Q: What does r2SCAN give for orthorhombic thallium tantalum tungsten oxide (TlTaWO₆) in Ima2 (temperature: 300)?
A: The maximum over directions of the r2SCAN lattice thermal conductivity (LTC) at 300 K is 1.85 W/m·K, the isotopically pure average lattice thermal conductivity at 300 K (r2SCAN, BTE) is 1.64 W/m·K, the four-phonon scattering fraction for heat-carrying modes at 300 K from the Boltzmann transport equation with r2SCAN is 12.2 %, the phonon mean free path at which the normalized cumulative κL reaches 0.5 (BTE with r2SCAN, T = 300 K) is 3.0 nm, the phononic thermal conductivity κph parallel to the crystallographic a axis at 300 K from the BTE at the r2SCAN level is 1.85 W/m·K and the phonon thermal conductivity along b at 300 K from r²SCAN Boltzmann transport calculations is 1.57 W/m·K.